Simulation summary

Compound; System; Functional; Remark; Result
Si(110) substrate with a SiO2 overlayer; at interface 2; DFT-HSE06; "one small model of the interface; this method missed its lab check"; "valence band offset of silicon with amorphous SiO2, as VBM of silicon minus VBM of the amorphous SiO2 3.60 eV; height of the amorphous SiO2 conduction band edge above that of Si 2.75 eV"
stack of HfO2/SiO2 on Si0.75Ge0.25(001) strained to Si; interface 4, the lower (001) face of Si0.75Ge0.25 against SiO2; TASK; "one small model of the interface; the alloy is an ordered stand-in; the same calculation in HSE06 missed its lab check"; "height of the Si0.75Ge0.25 valence band maximum above that of amorphous SiO2 3.86 eV; CB offset for electrons in Si0.75Ge0.25 at the barrier of amorphous SiO2, EC(a-SiO2) − EC(Si0.75Ge0.25) 3.80 eV"
stack of h-BN on monolayer MoS2; at interface 2; r²SCAN+rVV10; the same calculation in HSE06 missed its lab check; "valence band offset (VBM of monolayer MoS2 less that of h-BN) 0.11 eV; conduction band offset (CBM of h-BN less that of monolayer MoS2) 2.89 eV"
stack of amorphous HfO2 on monolayer WS2; at interface 2; HISS; "one small model of the interface; the same calculation in HSE06 missed its lab check"; "valence band offset (VBM of monolayer WS2 less that of amorphous HfO2) 1.79 eV; conduction band offset (CBM of amorphous HfO2 less that of monolayer WS2) 2.42 eV"
HfO2/SiO2 bilayer on Si(110); interface 4, the lower (110) face of Si against SiO2; TASK; "one small model of the interface; the same calculation in HSE06 missed its lab check"; "valence band offset of silicon with amorphous SiO2, as VBM of silicon minus VBM of the amorphous SiO2 3.37 eV; height of the amorphous SiO2 conduction band edge above that of Si 4.12 eV"
BN/Al2Se3 heterobilayer with polar α-In2Se3-type Al2Se3; √7×√7 on √3×√3 cells, rotated by 11°, the polar layer strained to fit, the polar layer's dipole towards BN, which lies on its fourfold side; HSE06 on r²SCAN+rVV10 geometries; not checked against measurements; "VBM energy difference ΔE_VBM (BN minus polar layer) -1.367 eV; valence-band maximum (VBM) energy of BN aligned to the vacuum beneath the polar layer -8.611 eV"
stack of HfO2 on Ga-terminated GaAs(001); interface 2, the lower cation-terminated (001) face of GaAs against HfO2; TASK; "one small model of the interface; the same calculation in HSE06 missed its lab check"; "height of the GaAs valence band maximum above that of amorphous HfO2 1.79 eV; CB offset for electrons in GaAs at the barrier of amorphous HfO2, EC(a-HfO2) − EC(GaAs) 1.96 eV"
stack of amorphous Al2O3 on monolayer WSe2; at interface 1; TASK; "one small model of the interface; the same calculation in HSE06 missed its lab check"; "valence band offset (VBM of monolayer WSe2 less that of amorphous Al2O3) 1.90 eV; conduction band offset (CBM of amorphous Al2O3 less that of monolayer WSe2) 2.72 eV"